Crystal  Space group  Case  experimental value  Method  Remark  Result
HfSiO4  I41/amd  Mn on Hf's site, in its lowest form at each charge  -  DD-r2SCAN  not checked against measurements  (2-/-) level relative to the valence band maximum 3.58 eV; shift per unit pressure of the (-1/-2) defect level measured from the valence band edge, ET − EV 58 meV/GPa; d[EC − ε(-1/-2)]/dP -34 meV/GPa
interstitial Na in OSG (SiCOH) (a quarter of bridging linkages CH2)  -  mean over cells' lowest sites  -  HSE06 on r2SCAN geometries  not checked against measurements; the glass is a bond-switching model; charge or spin leaves the guest in some cells; an electronic state is unsure  (0/+) level relative to the valence band maximum 5.47 eV
α-Ga2O3  R-3c  interstitial P  -  r2SCAN with HSE06 band edges + a hydrogenic model with r2SCAN's band mass  a lower state may be missing; the host's gap may be too narrow  (0/+) level relative to the valence band maximum 4.62 eV; (0/+) level's depth below the conduction band minimum 0.02 eV
S-substitutional Ru in freestanding ML 2H-MoS2  -  -  -  dielectric-dependent range-separated hybrid r2SCAN  such values missed their lab check  (0/+) level relative to the valence band maximum 0.73 eV; (0/+) level's depth below the conduction band minimum 2.02 eV; (+1/0) transition level referenced to vacuum -5.92 eV; (-/0) level relative to the valence band maximum 2.47 eV; (-/0) level's depth below the conduction band minimum 0.28 eV; (0/-1) transition level referenced to vacuum -4.19 eV
ordered Hf0.5Zr0.5O2  #2  aluminum-on-hafnium substitution, an ordered alloy  -  hybrid DFT (HSE06)  the host's gap may be too narrow; not checked against measurements  (-/+) level relative to the valence band maximum 1.26 eV; (-/+) level's depth below the conduction band minimum 4.19 eV
Au on Mo's site in free-standing monolayer 2H-MoTe2  -  -  -  dielectric-dependent range-separated hybrid r2SCAN  the defect holds the carrier little better than the perfect sheet does; such values missed their lab check  (2-/-) level relative to the valence band maximum 1.84 eV; (2-/-) level's depth below the conduction band minimum 0.06 eV; (-1/-2) transition level referenced to vacuum -3.56 eV
Cr_Zr in free-standing monolayer 1T-ZrS2  -  -  -  dielectric-dependent range-separated hybrid r2SCAN  the defect holds the carrier little better than the perfect sheet does; such values missed their lab check  (+/2+) level relative to the valence band maximum 0.09 eV; (+/2+) level's depth below the conduction band minimum 2.76 eV; (+2/+1) transition level referenced to vacuum -7.41 eV
HfO2  #29  cadmium-on-hafnium substitution  -  r2SCAN with HSE06 band edges + a polaron self-interaction correction  a charge may not be stable; the host's gap may be too narrow; the carriers probably lie mostly on the host's atoms  (2-/-) level relative to the valence band maximum 1.16 eV; (2-/-) level's depth below the conduction band minimum 4.93 eV
Se adatom defect in free-standing monolayer InSe  -  -  -  r2SCAN+rVV10 + SOC  the same atoms are lower as another defect; such values missed their lab check  (-/0) level relative to the valence band maximum 2.36 eV; (-/0) level's depth below the conduction band minimum -0.31 eV; (0/-1) transition level referenced to vacuum -3.88 eV
α-AlF3  R-3c  interstitial W  -  hybrid DFT (HSE06)  a lower state may be missing; not converged with the cell's size; spin-orbit coupling matters here, and is left out; less sure for a partly filled d or f shell; the host's gap may be too narrow; this method missed its lab check  (0/+) level relative to the valence band maximum 7.00 eV; (0/+) level's depth below the conduction band minimum 3.53 eV; (-/0) level relative to the valence band maximum 8.93 eV; (-/0) level's depth below the conduction band minimum 1.61 eV; (2-/-) level relative to the valence band maximum 9.67 eV; (2-/-) level's depth below the conduction band minimum 0.87 eV
4H-SiC  -  ruthenium interstitial defect, in its lowest form at each charge  -  DFT (r2SCAN)  not checked against measurements  (-/+) level relative to the valence band maximum 1.73 eV; shift per unit pressure of the (+1/-1) defect level measured from the valence band edge, ET − EV 16 meV/GPa; d[EC − ε(+1/-1)]/dP -14 meV/GPa
diamond cubic Si  Fd-3m  interstitial Fe  Si (Fd-3m): defect level above the valence band = 0.4 eV (single crystal, for Fe, interstitial, donor), defect level below the conduction band = 0.8 eV (for Fe, donor (+/0), interstitial)  hybrid DFT (HSE06)  a lower state may be missing; less sure for a partly filled d or f shell; this method missed its lab check  (0/+) level relative to the valence band maximum 0.70 eV; (0/+) level's depth below the conduction band minimum 0.44 eV
interstitially incorporated In in amorphous Al2O3  -  mean over cells' lowest sites  -  DD-PBE0 on r2SCAN geometries  not checked against measurements; a learned potential made the glass  (+/3+) level relative to the valence band maximum 3.77 eV; (0/+) level relative to the valence band maximum 5.70 eV
C  Fd-3m  B on C's site next to Si on C's site, in its lowest form at each charge  -  DD-r2SCAN  the pair may not be bound  (-/0) level relative to the valence band maximum 1.66 eV; shift per unit pressure of the (0/-1) defect level measured from the valence band edge, ET − EV 2 meV/GPa; d[EC − ε(0/-1)]/dP 3 meV/GPa
extra ruthenium atom in sp² amorphous BN  -  mean over cells' lowest sites  -  DFT (r2SCAN)  not checked against measurements; the glass is a bond-switching model  (0/+) level relative to the valence band maximum 0.91 eV; (-/0) level relative to the valence band maximum 1.69 eV
tungstenite (WS2)  #194  titanium-on-tungsten substitution  -  DD-RSH-CAM  less sure for a partly filled d or f shell; this method missed its lab check  (-/0) level relative to the valence band maximum 0.28 eV; (-/0) level's depth below the conduction band minimum 1.33 eV; (2-/-) level relative to the valence band maximum 0.84 eV; (2-/-) level's depth below the conduction band minimum 0.78 eV
zinc-blende GaP  F-43m  P on Ga's site, in its lowest form at each charge  -  DD-r2SCAN  not checked against measurements  (0/+) level relative to the valence band maximum 1.27 eV; shift per unit pressure of the (+1/0) defect level measured from the valence band edge, ET − EV -8 meV/GPa; d[EC − ε(+1/0)]/dP -9 meV/GPa
CaF2  #225  tin-on-calcium substitution  -  r2SCAN with HSE06 band edges  an unsure finite-size correction; the host's gap may be too narrow  (3-/2-) level relative to the valence band maximum 8.39 eV; (3-/2-) level's depth below the conduction band minimum 1.06 eV; (4-/3-) level relative to the valence band maximum 9.06 eV; (4-/3-) level's depth below the conduction band minimum 0.38 eV
wurtzite AlN  P63mc  Li on Al's site, in its lowest form at each charge  -  DFT (r2SCAN)  not checked against measurements  (-/0) level relative to the valence band maximum 0.66 eV; shift per unit pressure of the (0/-1) defect level measured from the valence band edge, ET − EV -4 meV/GPa; d[EC − ε(0/-1)]/dP 46 meV/GPa
baddeleyite (ZrO2)  -  sulfur-on-oxygen substitution, in its lowest form at each charge  -  DFT (r2SCAN)  not checked against measurements  (0/2+) level relative to the valence band maximum 1.35 eV; shift per unit pressure of the (+2/0) defect level measured from the valence band edge, ET − EV -14 meV/GPa; d[EC − ε(+2/0)]/dP 15 meV/GPa
wurtzite CdS  -  carbon-on-sulfur substitution  -  G0W0@r2SCAN + r2SCAN+rVV10 relaxation energies  a charge may not be stable; not converged with the cell's size; not checked against measurements  (2-/-) level relative to the valence band maximum 2.26 eV
wurtzite GaN  -  platinum-on-gallium substitution, net spin 3 μB at charge 0 and 2 μB at charge -1  -  HISS  this method missed its lab check  (-/0) level relative to the valence band maximum 2.72 eV; (-/0) level's depth below the conduction band minimum 1.34 eV
MgAl2O4 spinel  Fd-3m  B on O's site  -  G0W0@r2SCAN + r2SCAN relaxation energies  a charge may not be stable; an unsure finite-size correction; the host's gap may be too narrow; not converged with the cell's size; not checked against measurements  (3-/2-) level relative to the valence band maximum 7.88 eV
B-Ta2O5  #15  platinum-on-tantalum substitution  -  r2SCAN with HSE06 band edges  not converged with the cell's size; spin-orbit coupling matters here, and is left out; less sure for a partly filled d or f shell; the carriers may be the host's own; a charge may not be stable; the host's gap is unsure  (2+/3+) level relative to the valence band maximum 0.52 eV; (2+/3+) level's depth below the conduction band minimum 4.23 eV
H_ad on free-standing puckered single-layer GeSe  -  -  -  hybrid DFT (HSE06)  such values missed their lab check  (-/+) level relative to the valence band maximum 0.99 eV; (-/+) level's depth below the conduction band minimum 0.92 eV; (+1/-1) transition level referenced to vacuum -4.12 eV
bixbyite In2O3  Ia-3  interstitial Cu  -  r2SCAN with HSE06 band edges  a lower state may be missing; less sure for a partly filled d or f shell; the host's gap may be too narrow  (+/2+) level relative to the valence band maximum 1.43 eV; (+/2+) level's depth below the conduction band minimum 1.18 eV
alpha-Al2O3  R-3c  Cd on Al's site, net spin 1 μB at charge 0 and 0 μB at charge -1  -  DD-r2SCAN  -  (-/0) level relative to the valence band maximum 2.12 eV; (-/0) level's depth below the conduction band minimum 8.03 eV
N_O in amorphous In-Ga oxide (In:Ga = 3:1)  -  at an O site originally bonded to Ga at 1.97 Å, In at 2.12 Å, In at 2.19 Å, In at 2.32 Å  -  DFT (r2SCAN)  a learned potential made the glass; not checked against measurements, and a related check on crystals missed; one site in one model  (-/+) level relative to the valence band maximum 1.26 eV
rutile TiO2  -  sodium interstitial defect  -  r2SCAN with HSE06 band edges + a polaron self-interaction correction  a lower state may be missing; the host's gap is unsure  (0/+) level relative to the valence band maximum 3.25 eV; (0/+) level's depth below the conduction band minimum 0.13 eV
zinc-blende GaAs  #216  vacancy–vacancy complex (V_As–V_Ga), in its lowest form at each charge  -  DFT (r2SCAN)  -  (2-/0) level relative to the valence band maximum 0.48 eV; shift per unit pressure of the (0/-2) defect level measured from the valence band edge, ET − EV -79 meV/GPa; d[EC − ε(0/-2)]/dP 189 meV/GPa
α-Si3N4  #159  magnesium interstitial defect  -  DD-RSH-CAM  a lower state may be missing; this method missed its lab check  (0/2+) level relative to the valence band maximum 4.89 eV; (0/2+) level's depth below the conduction band minimum 2.37 eV
interstitial O in amorphous Ga-Zn oxide (Ga:Zn = 1:5)  -  at a site where it rests at charge 0 as a peroxide ion, with O bonded to Zn at 1.90 Å, Zn at 1.97 Å, and O bonded to Zn at 2.07 Å, Zn at 2.08 Å  -  DFT (r2SCAN)  a learned potential made the glass; not checked against measurements, and a related check on crystals missed; one site in one model  (2-/0) level relative to the valence band maximum 0.41 eV